Computed values

According to RPBE on rescaled r2SCAN geometries, an isolated 0.62 nm thick (010) slab of TiSi2 (Fddd) (a < b < c, 9 atomic layers thick, both surfaces Si-terminated and cut 0.72 Å above the next Ti layer, ordered Cl adlayer of 4.9 atoms/nm² on the top surface, transport along [100] at 300 K) (remark: not checked against measurements) has a width-normalized ballistic conductance of 2.49 G₀/nm, a conductance per unit cross-section in the ballistic limit of 0.310 ×10¹⁵ S/m², a specific ballistic conductance (G/A) divided by its bulk value of 0.468, a bulk-normalized conductivity (CRTA, same τ as bulk) of 0.246 and a ballistic conductance normalised by that of the bare film for the same transport direction of 0.627.
At the binary-encounter-Bethe (BEB) theory on Hartree-Fock orbitals with an ωB97M-V threshold level, gaseous GaCl(NMe2) (name: chloro(dimethylamido)gallium) (remark: not checked against measurements) shows a total electron impact ionisation cross-section at 70 eV of 13.6 Å², a total electron impact ionisation cross-section at 100 eV of 13.2 Å², a total electron impact ionisation cross-section at 200 eV of 10.6 Å², a total electron impact ionisation cross-section at 500 eV of 6.39 Å² and a total electron impact ionisation cross-section at 1000 eV of 3.95 Å².
At the DD-RSH-CAM level, substitutional sulfur on the oxygen site in monoclinic HfO2 (4e site, 3 Hf + 1 O neighbors, mean distance 2.19 Å) (remark: a further charge may be stable) shows a highest stable charge state of 6 e and a minimum stable charge q_min of -2 e.
According to RPBE//rev-vdW-DF2, the reaction Ru(cymene)(tmm)(g) + 19 O2(g) → Ru(s) + 14 CO2(g) + 10 H2O(g) (cymene: p-cymene, tmm: trimethylenemethane) (remark: this method missed its lab check, putting depositions too far uphill) has an electronic energy change of the reaction, ΔE of -77.83 eV, a ΔG_rxn (200 °C, each gas at 1 bar) of -79.78 eV, a ΔG_rxn (300 °C, each gas at 1 bar) of -80.27 eV and a ΔG_rxn (400 °C, each gas at 1 bar) of -80.78 eV.
At the DD-r2SCAN level, Ag on Si's site in beta-Si3N4 (P63/m) (net spin 3 μB at charge 0 and 2 μB at charge -1) (remark: such barriers missed their lab check, and real ones can be far lower) shows a Marcus barrier for hole capture in charge state -1 of 0.21 eV.
According to CCSD(T)//ωB97X-D3(BJ), the gas-phase dissociative ionization e⁻ + SiMeF2 → SiMeF + F⁺ + 2 e⁻ (remark: not checked against measurements) has a thermochemical reaction threshold ΔE(0 K) of 22.50 eV.
At the r2SCAN+rVV10 level, a (001)-oriented ferroelectric KNbO3 film (P4mm) sandwiched between short-circuited rhodium-terminated RhAl(001) electrodes (monodomain ferroelectric of 17 cation planes with KO terminations, CsCl-type RhAl epitaxially strained to it, atomically sharp interfaces) (remark: this method missed its lab check; the electrode is strained by up to 5.6%; carriers spilled into the film in r2SCAN+rVV10, so barriers and fields reflect a pinned band edge, not the interface; includes any change in the interface's bonding) shows a ferroelectric modulation of the electron barrier height (polarisation away from minus towards the electrode) of 0.91 eV, a Φ_n(P away from electrode) − Φ_n(P toward electrode), scaled to a thick film of 1.42 eV and an effective screening length of the metal–ferroelectric interface of 0.167 angstrom.
According to rev-vdW-DF2, the band of the bend of SiH bonded to three Si (2 modes per cell) at the reacting site after the step Si2H6(g) → Si2H5* + H* (at neighbouring atoms of two dimers in one row (bare Si and bare Ge)) on bare silicon (001) surface with a 2×1 reconstruction (A_cell = 2.4 nm²) (remark: not checked against measurements; the product may have lower forms) has a per-cell infrared absorption intensity for light polarized normal to the surface of 0.1 km/mol.
At the PBEsol + Landauer transport level, the bcc Mo(110) / MnP-type PdSi(010) junction (written bottom/top, 15:3 surface unit cells matched, mismatch strain up to 2.6%, each crystal twisted by 2° from the previous one (close-packed rows)) (remark: the same calculation in r2SCAN missed its lab check on sharp joins of pure metals; an idealized interface; may not be converged) shows an ASR (area-specific resistance) of 2.43 fΩ m², an average reflection probability R for electrons incident from the lower Mo side of 78.6 %, a mean reflection probability, electrons incident from upper PdSi of 48.4 % and a Landauer G/A of 0.2611 ×10¹⁵ S/m².
According to DFT-LDA, rutile-structured TiO2 with Ti-site co-substitution of 2 Ga and 2 Ta per 8-f.u. supercell (lowest-energy config. found, zero-stress cell, s.g. Imm2, ideal-rutile axes a ≤ b, monodomain, const. strain, 0 K) (remark: the same calculation in r2SCAN+rVV10 missed its lab check; functionals disagree on whether it's polar; the cell is polar, so this may be a frozen ferroelectric's response; undoped rutile TiO2 comes out much too soft) has a lowest principal static dielectric constant of 63.1, an intermediate principal value of the static permittivity tensor of 64.5 and an ε_static (largest eigenvalue) of 193.
According to HSE, the F_O defect in a-In-Ga-O (In/Ga = 3/1) (O site, d(O–Ga) = 1.93, 1.93 Å and d(O–In) = 2.13 Å in the pristine structure, E_F = E_CBM, chemical potentials from ½F2 and ½O2) (remark: a learned potential made the glass; not checked against measurements; one site in one model) has an E_f (q = +1) of -1.41 eV.
At the DD-RSH-CAM level, substitutional palladium on the silicon site in 4H-SiC (P63mc) (lattice site of multiplicity 2 and Wyckoff letter b, bonded to 4 C, bond lengths averaging 1.89 Å) shows a zero-phonon line energy E_ZPL for capture of an electron by the defect with charge 0 of 1.74 eV, a reorganization energy for electron capture by the q = 0 defect of 0.29 eV, an average phonon energy ⟨ħω⟩ for electron trapping at a defect of charge 0 of 84 meV, a lower bound on the Huang–Rhys factor S for electron capture in charge state 0 of 3.5, a classical electron capture barrier ΔE_b (initial charge 0) of 1.79 eV and an emission maximum assuming radiative electron capture by a center of charge 0 of 1.45 eV.